Computed values

CaPdPt2O6 (space group Cmmm) / r²SCAN / valence-band separation E$_{v1}$ − E$_{v2}$: 0.31 eV
MgTi$_{4}$Ru$_{5}$ (space group P4/mmm, No. 123) / r²SCAN / Ti 3d orbital occupancy per atom: 2.8 / E$_{F}$-referenced center of mass of the occupied Ti 3d partial DOS: -2.34 eV / Ru 4d orbital occupancy per atom: 7.5 / E$_{F}$-referenced center of mass of the occupied Ru 4d partial DOS: -2.38 eV